First-principles data

At the r2SCAN+rVV10 level, Pmmn Ag3Sn(100) on Fd-3m HfMo2(111) shows an ideal work of separation of 3.55 J m-2, a shortest interfacial contact distance of 2.87 angstrom and a contact potential difference (CPD) of -0.26 eV.
At the dielectric-dependent PBE0 level, a-Sc$_2$Zr$_2$O$_7$ on top of GaAs (remark: a learned potential made the glass; this method failed its lab check) shows a calculated electronic band gap of the insulating layer of 5.796 eV.